First-principles data

According to DFT (PBEsol), VMo3Cu4Al4 in I4mm (at 8 GPa) has a mean atomic volume of 13.1 Å³/atom.
At the HSE06 hybrid DFT level, CsRbV2N4 in #216 (remark: doubtful: the cell and its end members may not have kept one structure) shows an energy relative to the composition-weighted average of RbVN2 and CsVN2 in their Fd-3m forms of -1.983 meV/atom.
According to PET-OMat-S (machine-learned potential), B5PAs2Sb2 in Imm2 has a ΔEf of 0.13 eV/atom.
At the DFT (PBEsol) level, HgZn3S4 in #8 (remark: doubtful) shows an ε∞ (isotropic average) of 6.849 and an orientationally averaged refractive index in the long-wavelength limit of 2.617.
At the HSE06 hybrid DFT level, KBrF6 in R-3 shows a computed E_gap of 5.13 eV.
According to HSE12s, CsCl-type CoSi (+1% uniaxial strain along [001], other dimensions held) has a mean density of states in a window of roughly ±0.2 eV centred on EF of 0.124 states/eV per atom, a DOS spin polarization near EF of 35.75 %, a highest spin moment of any atom of 1.203 μB, a strain-induced change in total energy of 0.931 meV/atom and an axial stress under uniaxial loading (tensile positive) of 2.703 GPa.
According to DFT (PBEsol), K3RbSeTe in #160 has a computed E_gap of 2.01 eV.
According to HSE12, PbSe in #194 has a computed E_gap of 0.16 eV. In experiments on PbSe (phase not stated), the band gap is 0.27 eV (bulk).
According to AM05, Cu2ZrS3 in #12 has a mean atomic volume of 18.3 Å³/atom.
At the r2SCAN+D3(BJ)+SOC level, TaNb2Hg6In3 in Cmmm (on the lattice of TaNb2Au6In3) shows a mean density of states in a window of roughly ±0.4 eV centred on EF of 0.588 states/eV per atom.
At the r2SCAN meta-GGA level, BaAu2SiTe4 in #23 (remark: without LO-TO splitting) shows an ω_max(Γ) of 350 cm-1.
At the WC level, SnPb2CGe2 in #119 (+5.4% shear strain between [001] and [110]) (remark: without LO-TO splitting) shows an ω_max(Γ) of 406 cm-1.
At the HSE06 hybrid DFT level, AlBN2 in #115 (at 10 GPa) shows a computed direct gap Eg,dir of 4.436 eV.
According to DFT (PBEsol), Nb4Ge3Sn in #6 has a frequency of the lowest Γ-point optical mode (negative values denote imaginary frequencies) of -87.27 cm-1.
According to DFT (PBEsol), MoCo3Si4 in #146 has an elastic constant C33 of 354.9 GPa, an elastic constant C44 of 88.60 GPa, a Poisson's ratio (Hill) of 0.303, a longitudinal sound speed in the polycrystalline material of 7.052 km s⁻¹, a polycrystalline transverse sound velocity of 3.746 km s⁻¹ and an elastic Debye temperature θD of 548.9 K.
At the r2SCAN+D3(BJ) level, WSe2 in #186 shows an energy difference ΔE with respect to the trigonal prismatic 2H phase of 5.07 meV/atom.
At the r2SCAN+rVV10 level, Ru2AlSi in #225 shows a mean density of states in a window of roughly ±0.2 eV centred on EF of 0.388 states/eV per atom and an average electron speed at the Fermi level of 6.706 10⁵ m/s.
At the HSE06 hybrid DFT level, Mg2Zn2S3Se in P3m1 (+2% uniaxial strain along [11-20]) shows a mean atomic volume of 22.3 Å³/atom.
At the PET-OMAD-S (machine-learned potential) level, Mg2AsN3 in #36 shows a G_VRH of 66.60 GPa, an E_VRH of 171.3 GPa, a Poisson's ratio (Hill) of 0.286, a longitudinal sound speed in the polycrystalline material of 7.688 km s⁻¹, a polycrystalline transverse sound velocity of 4.209 km s⁻¹ and an elastic Debye temperature θD of 607.1 K.
According to WC, RbLi2P in #166 has a CBM effective mass of 0.21 m₀.
At the DFT (PBEsol) level, MoTa2W3 in #164 shows a frequency of the lowest Γ-point optical mode (negative values denote imaginary frequencies) of 143.9 cm-1, a 300 K lattice-scattering resistivity in the basal plane of 3.934 micro-ohm cm, an e-ph resistivity at 300 K (I ∥ c) of 3.862 micro-ohm cm, a total EPC strength λ of 0.195 and an electron mean free path λ (300 K) of 22.87 nm.
At the rev-vdW-DF2 level, ZnGeAs2 in #115 (remark: doubtful: it includes the strain energy of another functional's geometry) shows a relative energy E_rel (reference: I-42d structure) of 21.86 meV/atom.
At the HSE06 hybrid DFT level, CuIn3N2S2 in P-4m2 shows a computed E_gap of 0.21 eV.
According to r2SCAN meta-GGA, SnSSe in #109 (+1.5% uniaxial strain along [110], other dimensions held) has a strain-induced change in total energy of 1.140 meV/atom and an axial stress under uniaxial loading (tensile positive) of 0.952 GPa.
At the PET-MAD-S 1.6+D3(BJ) (machine-learned potential) level, NaLi3H4Se4 in C2 shows a compression modulus of 18 GPa.
At the r2SCAN meta-GGA level, TiPt2Ni in #123 shows a mean density of states in a window of roughly ±0.2 eV centred on EF of 0.274 states/eV per atom and an average electron speed at the Fermi level of 2.966 10⁵ m/s.
At the DD-r2SCANH level, MgCdZnS3 in #8 shows a computed E_gap of 3.85 eV.
According to Stillinger-Weber (force field), Hg2Cd3SSe4 in #44 has a frequency of the lowest Γ-point optical mode (negative values denote imaginary frequencies) of 48.87 cm-1.
According to DFT (PBEsol), SnSiAs2 in #122 (remark: doubtful: the cell is unstable against strain in DFT) has an elastic constant C11 of 107.0 GPa, an elastic constant C12 of 68.94 GPa, an elastic constant C13 of 37.06 GPa, an elastic constant C33 of 39.16 GPa and an elastic constant C44 of 17.08 GPa.
According to DFT (PBEsol), MgCuZn2Se4 in #121 has an elastic constant C44 of 23.01 GPa, a Poisson's ratio (Hill) of 0.392, a longitudinal sound speed in the polycrystalline material of 4.060 km s⁻¹, a polycrystalline transverse sound velocity of 1.710 km s⁻¹ and an elastic Debye temperature θD of 203.6 K.
According to vdW-DF-C09, TaMo3Ru4Au4 in #44 (remark: doubtful: it includes the strain energy of another functional's geometry) has a ΔEf of 0.15 eV/atom.
At the r2SCAN meta-GGA level, Ba3InO in #221 (+3% biaxial strain in the (001) plane, other dimensions held) shows a ρλ product along [001] of 17.91 10⁻¹⁶ Ω m² and a half-trace of the in-plane stress tensor (compression negative) of 1.944 GPa.